crystal & symmetry & case & functional & remark & result \\
\hline
CF₂ on α-quartz SiO₂(0001) with 9.7 geminal silanols per nm² & - & coverage 0.70 per nm², reacted: CHOF2 (with OH from the surface, on Si) & ωB97M-V//r2SCAN+rVV10 & the same calculation in r2SCAN+rVV10 missed its lab check; other products may be lower & adsorption energy of the reacted state relative to the gas-phase molecule (negative if exothermic) -1.08 eV \\
dicobalt hexacarbonyl tert-butylacetylene adsorbed on bare monoclinic HfO2(-111) & - & coverage 0.76 per nm², intact & r2SCAN+rVV10 & not checked against measurements; at best metastable, as a reacted form is lower in r2SCAN+rVV10 & adsorption energy E_ads (negative = exothermic) -1.96 eV \\
amorphous InGaZnO4 (cooled at 3 K/ps) & - & In atom (with a share of the trapped electrons; neighbours O at 2.10, 2.10, 2.14, 2.29 and 2.32 Å; nearest metal Ga at 2.99 Å; 2.0 Å from the defect) at an O vacancy (charge 0; the missing O was bonded to 3 In and 1 Zn; nearest metals In at 1.4 Å, In at 2.0 Å, In at 2.7 Å, Zn at 2.7 Å and Ga at 3.1 Å) & HSE06 ΔSCF on r2SCAN geometries & not checked against measurements; a learned potential made the glass; it may ionize in a larger cell & In 3d binding energy relative to the average for indium in the defect-free film -0.85 eV \\
Al₈Mo₃ & #12 & jump of one matrix molybdenum atom into an adjacent vacant molybdenum site, 3.63 Å jump with fractional vector 0, -1, 0, from the 2a Mo site to an equivalent one, cell with β = 101° & r2SCAN + a wind-force scattering model & this method missed its lab check; may be far off, as the crystal has few carriers; rough, as the atom's moment jumps along the path; not relaxed in its magnetic state; another atom leaves its site on the way; its sign is often wrong in transition metals & electron-wind parameter K = ρZ_wind for I ∥ jump vector, counted negative when the wind drives the atom along the electron flow 1720 μΩ-cm \\
otherwise H-covered Si(001)-2×1 & - & band of the antisymmetric deformation of GeH3 bonded to Ge (2 modes per cell) at the reacting site before the step GeH3* → GeH* + H2(g) (at the two atoms of one dimer (Ge-GeH3 and Ge-H)), 2.4 nm² cell & r2SCAN+rVV10 & - & intensity-weighted harmonic frequency ΣI_iω_i/ΣI_i 877 cm^-1; harmonic wavenumber after deuteration (H → D) 623 cm^-1 \\
Mo(110)-supported Ti3 cluster & - & lowest form found, unreacted with the surface & r2SCAN+rVV10 & this method missed its lab check & energy gain per atom on clustering of isolated adatoms (positive if clustering is favorable) 0.18 eV; adatom detachment energy (one atom, final state an isolated adatom) 0.42 eV; E_form per atom (vs. bulk metal) -0.15 eV; average energy per atom needed to remove all atoms of the cluster from the surface to vacuum as free atoms 5.03 eV \\
Ru(0001), with a quarter layer of O in hcp hollows (2×2) & - & C atom (bonded to 3 H and N; one of 6 alike) of intact adsorbed SiH(NMe2)3, coverage 0.99 per nm² & PBEsol ΔSCF on r2SCAN+rVV10 geometries & its lab check passed, but had no case like this; at best metastable, as a reacted form is lower; the hole is probably overscreened in this small cell & C 1s XPS peak position on a Fermi-referenced binding-energy scale calibrated with one measured line 286.11 eV \\
thermal ALD of Ni2Si on Ni-terminated δ-Ni2Si(100) (axes b < a < c) from Ni(iPr-dad)2, then SiH2I2 & - & doses: 10 Pa for 2 s then 100 Pa for 10 s, with 5 s purges, iPr-dad: 1,4-diisopropyl-1,4-diazabutadiene & a mean-field microkinetic model on optB88-vdW//rev-vdW-DF2 (worse than guessing on published processes) & this model missed its lab check; growth from the precursor alone may be false; the model has no sink for the precursor's carbon, so any that stays limits growth; some by-products' volatility is assumed; saturation is unsure, as dense layers rebuild the surface; unlimited, CVD-like growth from an endless supply of gas, off the film's composition, with solid C favoured; the amount may depend on the film's assumed reach & net Ni gain per ALD cycle at a substrate temperature of 300 °C 44 atoms/nm²; net Si gain per ALD cycle at a substrate temperature of 300 °C 87 atoms/nm² \\
hexagonal La₂O₃ & - & hydrogen interstitial (Hᵢ), in its lowest form at each charge & DD-r2SCAN & not checked against measurements & ΔV_rel (q = -1, E_F = E_V) 2.9 Å³; relaxation volume (charge state -1, electron reservoir at the CBM) 2.5 Å³; rate of change of the formation energy with equibiaxial tensile strain in (001), charge -1, Fermi level at the top of the valence band -96 meV/%; ∂E_form/∂ε for [100] uniaxial loading with free lateral relaxation, tensile strain positive, charge -1, Fermi energy at the VBM -18 meV/% \\
fluorine incorporated in place of oxygen in an amorphous In-Zn-O network (In-to-Zn ratio of 5 to 1) & - & at an O site originally bonded to Zn at 2.07 Å, In at 2.16 Å, In at 2.19 Å, In at 2.33 Å & DD-PBE0 & a learned potential made the glass; not checked against measurements; one site in one model; includes a lasting rearrangement of the glass & transition level ε(+/−) measured down from the CBM -0.89 eV \\
amorphous InGaZnO_x (In/Ga/Zn molar ratio 2/3/1) & - & O atom (bonded to 1 In, 2 Ga and 1 Zn at 1.92 to 2.43 Å), defect-free, quenched sample 1 & r2SCAN with semicore states & such values missed their lab check; a learned potential made the glass & C_Q(¹⁷O) 3.58 MHz \\
an isolated pair of neutral Kr and Rh atoms & - & lowest electronic state found, the interaction energy over the bare nuclei's repulsion & scalar-relativistic r2SCAN & not checked against measurements & Coulomb screening factor for atoms 0.7 Å apart 0.0236; Coulomb screening factor for atoms 0.8 Å apart 0.0167; Coulomb screening factor for atoms 0.9 Å apart 0.0117; Coulomb screening factor for atoms 1 Å apart 0.00804; Coulomb screening factor for atoms 1.1 Å apart 0.00555; Coulomb screening factor for atoms 1.2 Å apart 0.00385 \\
unsupported 7-cation-layer ZrO₂ (110) slab cleaved from the cubic Fm-3m phase & - & bare, held to its symmetry & LDA on r2SCAN+rVV10 geometries & not checked against measurements & energy of the parent bulk crystal relative to the bulk monoclinic (P21/c) phase 94.9 meV per cation \\
Cu & #225 & non-close-packed step running along [112̄] on the (111) surface, unreconstructed, one layer high, from the vicinal (465) surface with terraces 12.6 Å wide & r2SCAN+rVV10 on rescaled PBEsol geometries & this method missed its lab check & step energy per repeat unit along the edge 633 meV; step formation energy β per unit length 144.7 meV/Å \\